- ordered K0.5Rb0.5UO3 (space group Fm-3m): DFT-HSE06 (remark: doubtful) calculated widest gap near the Fermi level 3.445 eV
- calcium tin oxide (Ca6SnO8) (space group Fm-3m), H(O) center (6-fold site), substitution level 1/16: sX-LDA (remark: doubtful) net spin moment of the cell 0.500 μB, largest spin moment on one atom 0.027 μB
- Pd2P (space group Fm-3m), (111) surface, 16.3 Å film: BEEF-vdW density of states within about 0.2 eV of the Fermi level 0.619 states/eV per atom
- (110) La5NS4 surface (space group I4/mmm), thickness t = 11.5 Å: DFT-HSE06 work function 1.78 eV
- LaRhSn5 intermetallic (space group P4/mmm), Ga(Sn) center (11-fold site), substitution level 1/20: DFT-PBEsol density of states within about 0.4 eV of the Fermi level 0.462 states/eV per atom
- TaWNb2Co6Al6 (space group I4mm): DFT-r2SCAN (remark: doubtful: it includes the strain energy of another functional's geometry) energy of formation -0.13 eV/atom
- HfZr2Zn3 intermetallic (space group P4/mmm), (101) slab, thickness t = 12.4 Å: DFT-r2SCAN mean distance to the nearest neighbour 2.822 Å, distance between the film's outermost nuclei 11.66 Å, shortest distance between two atoms 2.787 Å
- scandium telluride (Sc2Te3) (space group C2/m), v(Te)[0] center (site 2 of 2), 30-atom simulation cell: DFT-r2SCAN calculated widest gap near the Fermi level 0.699 eV, calculated gap between filled and empty levels 0.000 eV
- indium bismuth sulfide (InBiS2) (space group C2/m), (010) slab, thickness t = 9.3 Å: DFT-r2SCAN mean distance to the nearest neighbour 2.583 Å, distance between the film's outermost nuclei 7.975 Å, shortest distance between two atoms 2.454 Å
- Cd3PbTa4O14 (space group R-3m): LC-ωPBE (remark: doubtful: it includes the strain energy of another functional's geometry) energy of mixing from Pb2Ta2O7 and Cd2Ta2O7 in the Fd-3m structure -21.41 meV/atom
- Pt2Cu3 intermetallic (space group P42/m), (001) slab, thickness t = 7.6 Å: DFT-PBEsol work function 5.30 eV
- ordered Ga0.75Al0.25BN2 (space group P3m1), Si(B) center (site 2 of 4), with 25% silicon: DFT-r2SCAN lattice constant a 2.905 Å, lattice constant c 19.59 Å, change in volume per atom 5.300 %
- lead tin telluride (PbSnTe2) (space group R3m): r2SCANh calculated widest gap near the Fermi level 0.898 eV, calculated gap between filled and empty levels 0.898 eV
- Co3Ni4Al7 (space group Pm): DFT (LDA) density of states within about 0.4 eV of the Fermi level 0.546 states/eV per atom
- NbCuAl intermetallic (space group I4mm), Cu(Nb)[0] center, 27-atom simulation cell: DFT-r2SCAN mean outward shift of the defect site's first shell of neighbours -0.018 Å, largest shift of a host atom 0.111 Å
- NbMoCo5Al (space group Amm2): HISS (remark: doubtful: the cell isn't fully relaxed) calculated band gap 0.00 eV
- lanthanum scandium aluminum oxide (La2ScAlO6) (space group P21/c), Sr(Sc) center, substitution level 1/4: DFT-r2SCAN substitution energy 6.78 eV
- TiCu3Al2 (space group P63/mmc), neutral Ti vacancy, 48-atom cell, from the pure elements: DFT-HSE06 (remark: doubtful: it includes the strain energy of another functional's geometry) defect formation energy 2.31 eV
- Ca5LaAg4Ga2 intermetallic (space group I4mm), far configuration: TM density of states within about 0.4 eV of the Fermi level 0.675 states/eV per atom
- ThCr2Si2-type LaCo2Si2 (space group I4/mmm), v(Si)[0] center, relative to the pure elements, supercell of 25 atoms: rMS-RPBEl (remark: doubtful: it includes the strain energy of another functional's geometry) defect formation energy 3.46 eV
- (100) ordered In0.6Al0.4As0.2Sb0.8 surface (space group C2), thickness t = 14.9 Å: DFT (LDA) ionization energy 4.92 eV
- (11-20) ordered Zr0.5Ti0.5B2 surface (space group P6/mmm), thickness t = 7.7 Å: DFT (LDA) density of states within about 0.2 eV of the Fermi level 0.477 states/eV per atom
- LiZrRhSn (space group F-43m), (110) surface, 9.0 Å film: optB88-vdW work function 3.32 eV
- ε-TaN (space group P-62m), Ca(Ta) center (3-fold site), substitution level 1/18: DFT-HSE06 substitution energy 2.65 eV
- NiAu2 intermetallic (space group C2/m), (001) slab, thickness t = 6.7 Å: DFT-PBEsol surface energy 1.25 J/m2
- HfNb2Si2C5 (space group Cm): DFT (LDA) density of states within about 0.4 eV of the Fermi level 0.356 states/eV per atom
- barium strontium tin nitride (BaSr2SnN) (space group P2/m), Y(Ba) center, substitution level 1/6: DFT-HSE06 substitution energy -2.29 eV
- CoNi4 intermetallic (space group R-3m): DFT-PBEsol net moment 0.82 μB/atom
- HfPd5In4 intermetallic (space group P4/mmm), (110) slab, thickness t = 4.7 Å: DFT-PBEsol surface energy 1.05 J/m2
- ordered HgS0.5Se0.5 (space group I-42d), v(Hg)[0] center, relative to the pure elements, supercell of 32 atoms: MACE-MPA-0 (machine-learned potential) defect formation energy 1.33 eV
- VMo3 intermetallic (space group Immm): DFT-r2SCAN density of states within about 0.2 eV of the Fermi level 0.479 states/eV per atom, mean Fermi velocity 7.095 10⁵ m/s
- yttrium rhodium germanide (YRh4Ge2) (space group P42/mnm), Cu(Rh) center, substitution level 1/16: DFT-PBEsol density of states within about 0.4 eV of the Fermi level 0.650 states/eV per atom